Calculated properties

formula; symmetry; theory; formation energy per atom [eV atom⁻¹]
AlZrZn2; P4/mmm; SOGGA; -0.19
Zn3Ag2Ni; P4/mmm; BEEF-vdW; -0.10